Calculated properties

Task: estimate the r²SCAN result for DyPS4 [I41/acd, tetragonal].
Answer: in-plane (ab) hole effective mass 2.1 m₀ and effective hole mass along the crystallographic c axis 1.0 m₀

Q: What does r2SCAN+rVV10 give for potassium hexachloroplatinate [I4/m, #87]?
A: The in-plane (ab) hole effective mass is 2.2 m₀ and the effective hole mass along the crystallographic c axis is 3.9 m₀.

Q: What does r2SCAN+rVV10 give for C<sub>5</sub>H<sub>15</sub>NO<sub>6</sub>P<sub>2</sub> [P-1, #2]?
A: The hole effective mass at 16 degrees from the crystallographic a direction is 24 m₀.

Q: What does r²SCAN give for Ba2P6O17 [P21]?
A: The hole band mass in a direction inclined at 2° to [001] is 26 m₀ and the hole effective mass along the b axis is 49 m₀.

Task: estimate the r2SCAN+rVV10 result for K4La3NpS8 [R-3m].
Answer: in-plane (ab) hole effective mass 2.7 m₀

Q: What does r2SCAN+rVV10 give for C<sub>13</sub>H<sub>9</sub>ClFNO [Cc, #9]?
A: The hole effective mass along the b axis is 4.7 m₀ and the effective hole mass along the crystallographic c axis is 42 m₀.

Task: estimate the r2SCAN+rVV10 result for Ba2TiS4 [Pnma].
Answer: hole effective mass along the b axis 0.59 m₀, hole effective mass along the a axis 2.0 m₀ and effective hole mass along the crystallographic c axis 2.5 m₀

Task: estimate the r²SCAN result for Li4RuSiO6 [C2].
Answer: hole effective mass along the a axis 3.4 m₀, hole effective mass along the b axis 3.6 m₀ and effective mass of holes along c* 6.7 m₀

Q: What does r2SCAN+rVV10 give for C<sub>6</sub>H<sub>10</sub>N<sub>20</sub>O<sub>6</sub> [P-1, #2]?
A: The hole effective mass at 6° from [1−10] is 4.3 m₀ and the hole effective mass at 9° from the normal to the ab plane is 29 m₀.

Task: estimate the r²SCAN result for K2SbF5 [P21/c].
Answer: hole effective mass along the b axis 4.3 m₀, valence-band hole effective mass at an angle of 9° to the reciprocal axis a* 12 m₀ and hole band mass in a direction inclined at 9° to [001] 31 m₀

Q: What does r²SCAN give for La3Mg2RuO9 [P21/c]?
A: The hole effective mass at 5 degrees from the crystallographic a direction is 8.2 m₀ and the hole effective mass at 5° from the normal to the ab plane is 34 m₀.

Q: What does r²SCAN give for BiSr<sub>3</sub>KO<sub>6</sub> [R-3c, #167]?
A: The in-plane (ab) hole effective mass is 4.1 m₀ and the effective hole mass along the crystallographic c axis is 5.0 m₀.

Q: What does r2SCAN+rVV10 give for Y<sub>2</sub>NBr<sub>3</sub> [C2/m, #12]?
A: The hole effective mass along the b axis is 1.0 m₀.

Task: estimate the r2SCAN+rVV10 result for C<sub>14</sub>H<sub>10</sub>BrN<sub>3</sub>O<sub>3</sub> [P1, #1].
Answer: hole effective mass m<sub>h</sub>* at 9° from the b* axis 2.1 m₀, hole effective mass at 8 degrees from the crystallographic a direction 7.4 m₀ and hole band mass in a direction inclined at 9° to [001] 18 m₀

Q: What does r2SCAN+rVV10 give for BaSrAuN [Cmcm]?
A: The hole effective mass along the a axis is 0.38 m₀, the effective hole mass along the crystallographic c axis is 0.49 m₀ and the hole effective mass along the b axis is 1.5 m₀.

Q: What does r2SCAN+rVV10 give for NbHgBr<sub>6</sub> [C2/m, #12]?
A: The effective mass of holes in the [101] direction is 0.40 m₀ and the effective mass of holes in the [10−1] direction is 8.2 m₀.

Task: estimate the r²SCAN result for Rb3NaTiO4 [P21/c].
Answer: hole effective mass along the b axis 18 m₀ and hole band mass in a direction inclined at 11° to [001] 26 m₀

Q: What does r²SCAN give for CuMg5O6 [C2/m]?
A: The hole effective mass at 4 degrees from the crystallographic a direction is 12 m₀ and the hole effective mass along the b axis is 30 m₀.

Q: What does r2SCAN+rVV10 give for VRb<sub>3</sub>S<sub>4</sub> [Pnma, #62]?
A: The hole effective mass along the a axis is 3.1 m₀, the hole effective mass along the b axis is 3.2 m₀ and the effective hole mass along the crystallographic c axis is 7.9 m₀.

Q: What does r2SCAN+rVV10 give for C22H24Cl2N2O4 [P-1]?
A: The hole band mass in a direction inclined at 12° to [001] is 41 m₀.

Task: estimate the r2SCAN+rVV10 result for C<sub>4</sub>H<sub>10</sub>ClN [Pnma, #62].
Answer: hole effective mass along the a axis 3.3 m₀, hole effective mass along the b axis 7.2 m₀ and effective hole mass along the crystallographic c axis 7.4 m₀

Q: What does r2SCAN+U give for FeLi<sub>2</sub>F<sub>4</sub> [P2<sub>1</sub>/c, #14]?
A: The hole effective mass along the b axis is 47 m₀.

Task: estimate the r²SCAN result for Rb<sub>2</sub>AsF<sub>5</sub> [Cmcm, #63].
Answer: hole effective mass along the a axis 10 m₀, effective hole mass along the crystallographic c axis 29 m₀ and hole effective mass along the b axis 42 m₀

Task: estimate the r²SCAN result for Sr<sub>2</sub>AtO<sub>6</sub>H [P1, #1].
Answer: hole effective mass at 19 degrees from the crystallographic a direction 4.7 m₀, hole effective mass at 11° from [110] 10 m₀ and hole effective mass at 11° from the normal to the ab plane 11 m₀

Task: estimate the r²SCAN result for CdHgPbF<sub>6</sub> [P-31c, #163].
Answer: in-plane (ab) hole effective mass 1.5 m₀ and effective hole mass along the crystallographic c axis 1.3 m₀

Task: estimate the r2SCAN+rVV10 result for PaHBr6 [P-1].
Answer: hole effective mass at 31 degrees from the crystallographic a direction 1.8 m₀, hole effective mass at 12° from [101] 4.0 m₀ and hole effective mass at 24° from the b axis 40 m₀

Task: estimate the r2SCAN+rVV10 result for ScCuTlCl<sub>6</sub> [C2, #5].
Answer: hole effective mass at 16° from [10−1] 2.7 m₀, hole effective mass at 16° from [101] 4.7 m₀ and hole effective mass along the b axis 7.0 m₀

Task: estimate the r2SCAN+rVV10 result for BaNa<sub>4</sub>Sb<sub>2</sub> [R-3m, #166].
Answer: in-plane (ab) hole effective mass 1.5 m₀ and effective hole mass along the crystallographic c axis 0.34 m₀

Q: What does r2SCAN+U+rVV10 give for NiHg<sub>2</sub>F<sub>8</sub> [C2/m, #12]?
A: The hole band mass in a direction inclined at 9° to [001] is 0.97 m₀ and the valence-band hole effective mass at an angle of 9° to the reciprocal axis a* is 3.4 m₀.

Q: What does r²SCAN give for ordered Mg<sub>0.2</sub>Zn<sub>0.8</sub>S [P3m1, #156]?
A: The in-plane (ab) hole effective mass is 0.94 m₀.

Task: estimate the r2SCAN+rVV10 result for NpSrTl<sub>2</sub>Se<sub>4</sub> [P2/m, #10].
Answer: hole effective mass at 8° from the normal to the ab plane 0.33 m₀, hole effective mass along the b axis 0.58 m₀ and hole effective mass at 8 degrees from the crystallographic a direction 1.1 m₀

Task: estimate the r²SCAN result for AlLaBaO<sub>4</sub> [P2<sub>1</sub>/m, #11].
Answer: hole effective mass along the b axis 0.94 m₀, valence-band hole effective mass at an angle of 8° to the reciprocal axis a* 10 m₀ and hole band mass in a direction inclined at 8° to [001] 29 m₀